Task: estimate the rev-vdW-DF2 result for the elementary step *AlH2(Me-amd) → *AlH2 + *Me-amd on Co(0001) (Me-amd: N,N'-dimethylacetamidinate) (remark: this method missed its lab check; only an estimate, as no saddle converged; a reactant or product has no intact minimum; further bonds break past the saddle).
Answer: forward barrier E_a,fwd, referenced to the adsorbed reactant 1.32 eV and apparent activation energy relative to the gas-phase reactant -1.00 eV

Q: What does DFT (r2SCAN) give for an O atom (bonded to 2 Ga and 1 Zn; 3.39 Å from the defect) at interstitial H (charge +1; as a hydroxyl; nearest metals Ga at 2.4 Å, Zn at 2.4 Å, Ga at 3.0 Å, Zn at 3.1 Å and Zn at 3.5 Å) in amorphous Ga-Zn oxide (Ga:Zn = 1:1) (remark: not checked against measurements; a learned potential made the glass; without the cell's charged background, about 0.2 eV higher per unit of positive charge; with the core hole its sign may differ)?
A: The O 1s XPS binding energy shift (initial-state approximation) referenced to the mean of all O sites in the defect-free film is 0.24 eV and the initial-state contribution to the O 1s binding energy shift, referenced to the same atom with no defect present is 0.11 eV.

Task: estimate the transition-state theory with Eckart tunneling on PBE0-D3(BJ)//ωB97X-D3(BJ) result for the gas-phase ligand exchange Pt(acac)2 + Al(CH3)2Cl → Pt(acac)Cl + Al(acac)(CH3)2 (acac: acetylacetonate) (remark: not checked against measurements; overstated, as the saddle lies below the reactants; the pair may be trapped as a complex).
Answer: log₁₀[k_∞(100 °C)/(cm³ molec⁻¹ s⁻¹)] -14.9, log₁₀[k_∞(200 °C)/(cm³ molec⁻¹ s⁻¹)] -15.1, log₁₀[k_∞(300 °C)/(cm³ molec⁻¹ s⁻¹)] -15.1 and log₁₀[k_∞(400 °C)/(cm³ molec⁻¹ s⁻¹)] -15.1

Task: estimate the ωB97X-D3(BJ) result for the gas-phase protolysis WBr5 + HI → WBr4I + HBr.
Answer: d(W-Br) for the reacting bond of reactant 1 2.39 Å, Mayer bond order of the first reactant's reacting tungsten–bromine bond 1.20, Hirshfeld charge of W in the first reactant 0.39 e, internuclear distance of the reacting H–I bond in the second reactant 1.61 Å and H–I Mayer bond order in the second reactant (reacting bond) 0.99